First-principles data

1. Ru_i in amorphous GeSe, mean over cells' lowest sites: PBEsol on r²SCAN geometries (remark: not checked against measurements; a learned potential made the glass; charge or spin leaves the guest in some cells; an electronic state is unsure) transition level above valence band (0/-1) 0.61 eV
2. intermediate in the aqueous cleavage of the Si-N bond of Si(OH)3-NH2 (a cluster model of silicon nitride) by F⁻, 6 further explicit waters, etchant at 1 mol/L, associative path; at this point: adduct: B3LYP-D4/C-PCM Si-N distance (bond to the leaving group) 1.984 Å, Si-F distance (new bond) 1.765 Å, angle between the new bond and the bond to the leaving group 170 degrees
3. wurtzite beryllium monoxide (P6$_{3}$mc), Cu hopping between interstitial positions, path: the lowest for long-range travel within one plane, charge 0: HSE06 (remark: a rival form or path lies close; the supercell may bias an open shell's anisotropy; not checked against measurements) slope of the migration barrier with tensile biaxial strain in the (001) plane 45 meV/%, slope of the migration barrier with tensile strain under uniaxial stress along [100] (minimum over orientations) 15 meV/%, slope of the migration barrier with tensile strain under uniaxial stress along [100] (maximum over orientations) 18 meV/%
4. a-GaZnO (Ga:Zn = 5:1), O atom (bonded to 2 Ga and 1 Zn; 3.59 Å from the defect) at interstitial H (charge +1; as a hydroxyl; nearest metals Ga at 2.5 Å, Ga at 2.6 Å, Ga at 2.6 Å, Ga at 2.7 Å and Ga at 3.3 Å): r2SCAN (remark: not checked against measurements; a learned potential made the glass; includes a lasting rearrangement of the glass; without the cell's charged background, about 0.2 eV higher per unit of positive charge; with the core hole its sign may differ) initial-state O 1s binding-energy shift (relative to its element's mean in the defect-free film) -0.46 eV, initial-state O 1s binding-energy shift (relative to the same atom without the defect) 0.22 eV
5. bare wurtzite ZnO(10-10), ordered monolayer of the phosphonic acid C6H6F9O3P (R-PO(OH)2 → RPO3H* + H*, R = 1H,1H,2H,2H-perfluorohexyl, H* on a surface anion), 2.39 molecules per nm², 2 per cell: optB88-vdW on rev-vdW-DF2 geometries (remark: this kind of calculation missed its lab check; such changes were mostly too negative) change in work function on coating (the step in the vacuum level, with no band bending) 0.90 eV
6. P on Si's site with added H near the interface of nitrided SiO2 on 4H-SiC(11-20), 2.2 Å into the 4H-SiC from interface 1: r2SCAN (remark: one site in one model; its depth differs with its charge; not checked against measurements) binding energy (positive if bound) relative to a free H atom (charge +1 before and after) 0.85 eV, binding energy (positive if bound) relative to a free H atom (Fermi level at the VBM of 4H-SiC) 2.94 eV, binding energy (positive if bound) relative to a free H atom (Fermi level at mid-gap of 4H-SiC) 1.64 eV, binding energy (positive if bound) relative to a free H atom (Fermi level at the CBM of 4H-SiC) 2.00 eV
7. As dangling bond (backed by one Al, one Ga and one In) with added NH2 near the interface of Al2O3 on As-terminated In0.5Ga0.5As(001), 0.8 Å into the In0.5Ga0.5As from interface 2, the lower As-terminated (001) face of In0.5Ga0.5As against Al2O3: r2SCAN (remark: one site in one model; the passivant also bonds to other atoms; this method missed its lab check) N-H bond length (charge state 0) 1.023 Å, harmonic N-H stretch wavenumber (charge state 0) 3352 cm-1, anharmonic N-H stretch wavenumber (charge state 0) 3160 cm-1, harmonic N-D stretch wavenumber (charge state 0) 2449 cm-1, anharmonic N-D stretch wavenumber (charge state 0) 2347 cm-1
8. decomposition of SiHCl$_{3}$* to SiHCl$_{2}$* + Cl* on Ru/Si-terminated RuSi(110) in the CsCl structure type, preloaded with 14.4 Si/nm², 0.97 nm² cell: optB88-vdW//rev-vdW-DF2 (remark: not checked against measurements; the surface itself rearranges) reaction energy (each species adsorbed separately) -0.68 eV
9. β-gallia, substitutional Be impurity at the Ga site paired with a substitutional In impurity at the Ga site, charge +1, spin 1, on the Ga site with 4 O at a mean 1.84 Å and the Ga site with 6 O at a mean 2.00 Å, about C1 symmetry, nucleus: Ga with 6 O at 1.91 to 2.16 Å, 2.16 Å from the atom with the most spin: r²SCAN on HSE06 geometries (remark: the isotropic part lacks core polarization; in a test radical the isotropic part was over 25% off the all-electron value) isotropic ⁶⁹Ga hyperfine coupling a -18.5 MHz, axial ⁶⁹Ga hyperfine coupling b (A∥ = a + 2b) -0.46 MHz
10. non-crystalline In–Ga–Zn oxide with [In]:[Ga]:[Zn] = 3:1:1, O atom (neighbours In at 2.04 Å (which has 5 O), In at 2.08 Å (5 O), In at 2.11 Å (5 O); 2.85 Å from the defect) at an O vacancy with one H 3.6 Å away (charge -1; as H on metal; the missing O was bonded to 2 In and 1 Zn; the metals nearest to the vacant site are In at 1.6 Å, In at 2.1 Å, In at 2.2 Å, Zn at 2.6 Å and Zn at 3.1 Å): r²SCAN ΔSCF (remark: not checked against measurements; a learned potential made the glass; it may ionize in a larger cell; metals trap two of the electrons, and in HSE06 such forms are almost never as stable as charge +1; without the cell's charged background, about 0.2 eV higher per unit of positive charge) core-level O 1s binding-energy shift (relative to its element's mean in the defect-free film) -0.23 eV
11. reaction AlH3(N(CH3)3)* → AlH2(N(CH3)3)* + H* on Al/Co-terminated CoAl(110) precovered with 3.3 CH2CHCH2 per nm², 0.91 nm² cell: harmonic transition-state theory on rev-vdW-DF2 (remark: this method missed its lab check on clean surfaces' barriers; may be too fast, as any rise to the separated fragments isn't counted) log10 of the forward rate constant in s⁻¹ (200 °C) 10.7, log10 of the forward rate constant in s⁻¹ (300 °C) 11.2, log10 of the forward rate constant in s⁻¹ (400 °C) 11.5, log10 of the reaction probability per collision from the gas (300 °C, if the layer doesn't block it) 0.0
12. TiI₄ adsorbed on H-terminated Si(111), with one H on each top Si atom, coverage 0.87 per nm², intact: ωB97M-V//r²SCAN+rVV10 (remark: not checked against measurements) adsorption energy (negative if bound) -0.56 eV
13. As-doped layered hexagonal AlN, held flat, with As on 4.17% of anion sites, stress-free, Al48N46As2 cell: r²SCAN+rVV10 (remark: not checked against measurements) energy relative to the wurtzite phase 290.0 meV per formula unit
14. GeO$_{2}$ (rutile, P4₂/mnm, clean (110) surface), reaction Ge* + Hhfac(g) → Ge(hfac)* + H* (on O) at a top Ge atom (originally bonded to 5 O), 1.43 nm² cell: HSE06-D3(BJ)//r²SCAN+rVV10 (remark: not checked against measurements; sensitive to the slab's thickness) reaction energy of the ligand's uptake -2.30 eV
15. Si2N2O (Cmc21), N on O's site next to N on O's site, charge +1, spin 1/2, about Cs symmetry, nucleus: Si with 1 O at 1.62 Å and 3 N at 1.72 to 1.75 Å, 5.59 Å from the atom with the most spin, mean of 2 alike: HSE06 (remark: the isotropic part lacks core polarization) principal ²⁹Si hyperfine value (smallest in size) -1.37 MHz, principal ²⁹Si hyperfine value (middle in size) -1.44 MHz, principal ²⁹Si hyperfine value (largest in size) -2.01 MHz
16. cubic yttrium(III) oxide (Ia$\bar{3}$), substitutional Hf impurity at the Y site paired with a native O interstitial, charge 0, spin 1/2, on the Y site with 6 O at a mean 2.28 Å, about C1 symmetry, nucleus: O with 1 Hf at 2.11 Å, 1 O at 2.16 Å and 3 Y at 2.29 to 2.52 Å, part of the defect and with the most spin: DD-PBE0 on HSE06 geometries (remark: this charge is never the stable one) isotropic ¹⁷O hyperfine coupling a -54.7 MHz, axial ¹⁷O hyperfine coupling b (A∥ = a + 2b) -96.2 MHz, quadrupole coupling eQVzz/h of ¹⁷O -10.9 MHz, net spin on the atom (in its Voronoi cell) 0.610 electrons
17. the reaction SiIOCH(CH3)2* → SiOCH(CH3)2* + I* on Si/Ti-terminated C54-TiSi2(131) (axes a < b < c): RPBE//rev-vdW-DF2 activation barrier from the adsorbed reactant 0.00 eV
18. monoclinic HfO2 (P21/c), S on O's site next to Sc on Hf's site, charge 0, spin 1/2, on the O site with 3 Hf at a mean 2.08 Å, about C1 symmetry, nucleus: Sc with 6 O at 2.06 to 2.39 Å and 1 S at 2.41 Å, part of the defect, 2.41 Å from the atom with the most spin: DD-PBE0 on HSE06 geometries (remark: not checked against measurements; this charge is never the stable one) quadrupole coupling eQVzz/h of ⁴⁵Sc 19.8 MHz
19. gas-phase dissociative ionization e⁻ + Mo(CO)5(py) → Mo(CO)4(py)⁺ + CO + 2 e⁻, py: pyridine: PBE0-D3(BJ)//ωB97X-D3(BJ) (remark: not checked against measurements) thermochemical threshold energy at 0 K 8.75 eV
20. B_Si–H near the SiO$_{2}$-on-Si(001) interface, model 3, 3.5 Å into the Si from interface 1: HSE06 (remark: one site in one model; not checked against measurements) binding energy (positive if bound) relative to interstitial H 8.3 Å into the Si (Fermi level at the VBM of Si) 1.41 eV, binding energy (positive if bound) relative to interstitial H 8.3 Å into the Si (Fermi level at mid-gap of Si) 1.41 eV, binding energy (positive if bound) relative to interstitial H 8.3 Å into the Si (Fermi level at the CBM of Si) 0.80 eV
21. β-Si3N4(0001) with 6.0 F and 6.0 NH per nm², etch step (*N)SiF3 + CH3F(g) → *N(CH3) + SiF4(g) (CH3F breaking the last Si-N back bond; once the site has reacted with 2 HF), 1.50 nm² cell: r²SCAN+rVV10 zero-point correction to the activation barrier (from the adsorbed state) -0.06 eV, zero-point correction to the transition-state energy (relative to the separated reactants) -0.02 eV, zero-point correction to the adsorption energy before reaction 0.04 eV, zero-point correction to the reaction energy (from the separated reactants to the separated products) 0.04 eV
22. cleavage reaction Si$_{2}$H$_{6}$(a) → 2 SiH$_{3}$(a) on the (CH$_{3}$)$_{3}$CN-covered Mo(321) facet (3.0 (CH$_{3}$)$_{3}$CN per square nanometre), 1.67 nm² cell: harmonic transition-state theory on optB88-vdW//rev-vdW-DF2 (remark: the same calculation in rev-vdW-DF2 missed its lab check on clean surfaces' barriers; the layer has a lower arrangement that the search missed; the layer rearranges into a higher form than its reference, and a lower one may exist; the search may have missed a lower arrangement of the layer; the path may rise further; only an estimate, as no saddle converged; may be too fast, as any rise to the separated fragments isn't counted; further bonds break past the saddle) log10 of the backward rate constant in s⁻¹ (300 °C, per site at unit coverages) -16.6
23. single oxygen vacancy near the interface between (100)-oriented orthorhombic Hf$_{0.5}$Zr$_{0.5}$O$_{2}$ and the amorphous SiO$_{2}$ beneath it, 0.6 Å into the amorphous SiO2 from interface 1, total charge +2, reaction: H in the O vacancy + H on a nearby anion → the vacancy + H2: HISS + transition-state theory with a kT/h prefactor (remark: one path at one site in one model; more than one step, with one saddle converged; not checked against measurements) log10 of the zero-point-corrected forward rate per second (at 125 °C) -14.4, log10 of the zero-point-corrected forward rate per second (at 400 °C) -3.0
24. non-crystalline In–Ga–Zn oxide with [In]:[Ga]:[Zn] = 1:3:6, O atom (neighbours Ga at 1.80 Å (which has 4 O), Zn at 1.90 Å (4 O), Zn at 1.97 Å (5 O); 3.32 Å from the defect) at an O vacancy holding one H (charge +1; as H on metal; the missing O was bonded to 1 Ga and 3 Zn; nearest metals Zn at 1.6 Å, Ga at 2.3 Å, Zn at 2.5 Å, Ga at 3.0 Å and Zn at 3.2 Å): HSE06 ΔSCF on r²SCAN geometries (remark: not checked against measurements; a learned potential made the glass; without the cell's charged background, about 0.2 eV higher per unit of positive charge) core-level O 1s binding-energy shift (relative to its element's mean in the defect-free film) -0.08 eV
25. bare W(110), band of the C-C stretch of CH3 bonded to C (mixed with the C-C stretch of C bonded to three C and Ru; the lower in wavenumber of 2 such; one mode per cell) at the reacting site after the step Ru(dmbd)(CO)3 → Ru(dmbd)(CO)2* + CO* (dmbd = 2,3-dimethylbutadiene), 1.1 nm² cell: rev-vdW-DF2 (remark: such values missed their lab check in r2SCAN+rVV10; the product may have lower forms) harmonic wavenumber 715 cm-1
26. a-GaZnO (Ga:Zn = 1:5), O atom (bonded to 4 Zn at 1.91 to 2.08 Å), defect-free, quenched sample 6: r2SCAN (remark: such values missed their lab check; a learned potential made the glass; the sign means little, as η is near 1) quadrupole coupling C_Q of ¹⁷O 2.35 MHz, field-gradient asymmetry η 0.95
27. fourth transition state in the aqueous cleavage of the Zr-O bond of ZrF3-OZr(OH)3 (a cluster model of ZrO2) by H2O2 (keeping its O-O bond), 3 further explicit waters, etchant at 1 mol/L, a path on which the metal first binds the new group; at this point: Zr-O breaks: ωB97M-V/SMD//B3LYP-D4 Zr-O Wiberg bond order (bond to the leaving group) 0.09, intrinsic atomic orbital charge on the central Zr 1.85 e, intrinsic atomic orbital charge on the leaving O -0.82 e
28. Al(CH$_{3}$)$_{3}$ on the Al/Sc-terminated (111) surface of Al$_{3}$Sc at an initial N(CH$_{3}$)$_{2}$ coverage of 4.3 nm⁻², 1.16 nm² cell: RPBE//rev-vdW-DF2 (remark: the same calculation in rev-vdW-DF2 missed its lab check on clean surfaces; the surface itself rearranges) adsorption energy (negative if bound) 0.44 eV
29. alpha-quartz silicon(IV) oxide (P3$_{2}$21), substitutional S impurity at the O site paired with a substitutional Sn impurity at the Si site, net spin 0 μB at charge +2 and 1 μB at charge +1, in a metastable form at charge +2: HISS (remark: it has rearranged away from the named sites; one charge is never the lowest (negative U); this method missed its lab check) transition level above valence band (+2/+1) 1.04 eV, transition level below conduction band (+2/+1) 7.94 eV
30. ordered Ga$_{0.25}$Al$_{0.75}$P (P$\bar{4}$3m), Fe interstitial, an ordered alloy, in the growth that favours it most, with chemical potentials relative to the elements of -0.09 eV for Fe: r²SCAN with HSE06 band edges (remark: a lower state may be missing; not checked against measurements) formation energy with Fermi level at valence band top (charge +2) 0.36 eV, formation energy with Fermi level at valence band top (charge +1) 0.90 eV, formation energy with Fermi level at valence band top (charge 0) 2.49 eV, formation energy with Fermi level at valence band top (charge -1) 5.12 eV, formation energy with Fermi level at valence band top (charge -2) 8.06 eV, formation energy with Fermi level in mid gap 2.05 eV
31. non-crystalline In–Ga–Zn oxide with [In]:[Ga]:[Zn] = 4:1:1, In atom (bonded to 5 O; 2.96 Å from the defect) at interstitial H (charge -1; as a hydroxyl; nearest metals Zn at 2.3 Å, In at 2.6 Å, In at 2.6 Å, Zn at 2.9 Å and In at 3.0 Å): LAK on r²SCAN geometries (remark: such values missed their lab check, which had only other elements; a learned potential made the glass; it may ionize in a larger cell; metals trap two of the electrons, and in HSE06 such forms are almost never as stable as charge +1) quadrupole coupling C_Q of ¹¹⁵In 265 MHz
32. reaction CoCp(CO)* → Co(CO)* + (Cp)* on Co(0001): harmonic transition-state theory on RPBE//rev-vdW-DF2 (remark: a ligand is bound by another atom than usual; the saddle has no imaginary mode on a rigid slab; the barrier may be far too high, as the path may not begin at the reactant's lowest pose) log10 of the backward rate constant in s⁻¹ (300 °C, per site at unit coverages) 9.7